| crystal | symmetry | system | functional | remark | result |
|---|---|---|---|---|---|
| Ba$_{2}$Nb$_{5}$O$_{9}$ | P4/mmm | radium incorporated on the barium sublattice (RaBa), 1 in 4 | DFT (PBEsol) | - | density of states within about 0.4 eV of the Fermi level 0.201 states/eV per atom |
| delafossite CuInO$_{2}$ | R-3m | - | HSE06 hybrid DFT | - | theoretical widest gap near the Fermi level 1.680 eV; theoretical gap between filled and empty levels 1.680 eV |
| Y$_{2}$TaPd$_{9}$ | P4/mmm | neutral tantalum-on-palladium antisite (TaPd) (site 4 of 4), 24-atom cell | r²SCAN-L | - | density of states within about 0.4 eV of the Fermi level 0.444 states/eV per atom |
| NpO$_{2}$F$_{2}$ | R-3m | sheet, 3 layers | rVV10+SOC | - | ionization energy 7.5 eV |
| In4Al2N5As | Cm | neutral N vacancy (next to 1 Al), 36-atom cell, from the pure elements | HSE06 hybrid DFT | doubtful: it includes the strain energy of another functional's geometry | formation energy 2.4 eV |
| PtTe$_{5}$ | - | (100) film, about 10 Å thick, with S for the outermost Te | mTASK | - | density of states within about 0.2 eV of the Fermi level 0.320 states/eV per atom |
| SmPdZn | P-62m | - | optPBE-vdW | - | volume 22 Å³/atom |
| (001) MgLa$_{3}$Al surface | Cmcm | 5.4 Å film | r²SCAN+D3(BJ)+SOC | - | density of states within about 0.2 eV of the Fermi level 1.030 states/eV per atom |
| GeSi$_{5}$ | Amm2 | gallium incorporated on the germanium sublattice (GaGe), 1 in 12 | MS0 | doubtful: it includes the strain energy of another functional's geometry | substitution energy 0.7 eV |
| ordered InP$_{0.875}$As$_{0.125}$ | Pmmm | - | r2SCAN meta-GGA | - | lattice constant a 3.893 Å; lattice constant b 7.772 Å; lattice constant c 11.12 Å |
| TiAgIn | C2/m | - | DFT (PBEsol) | - | lowest optical phonon at the zone centre (negative if imaginary) 69.94 cm⁻¹ |
| NbMoSe$_{3}$Te | Pmn2$_{1}$ | sheet, 3 layers | HISS | doubtful | work function 5.9 eV |
| V$_{7}$Cr | I4/mmm | - | OFR2 | doubtful: it includes the strain energy of another functional's geometry | formation energy 0.0 eV/atom |
| TlCdAsBr$_{6}$ | P312 | - | SevenNet-l3i5 (machine-learned potential) | - | elastic constant C44 5.31 GPa; Poisson's ratio (Hill average) 0.316; longitudinal speed of sound in a polycrystal 2.083 km/s; transverse speed of sound in a polycrystal 1.080 km/s; elastic Debye temperature 108.8 K |
| Mg$_{2}$Rh | P-62m | - | DFT (PBEsol) | - | volume 17 Å³/atom |
| BiTaO$_{4}$ | P-1 | - | DFT-LDA | doubtful: it includes the strain energy of another functional's geometry | formation energy -2.6 eV/atom |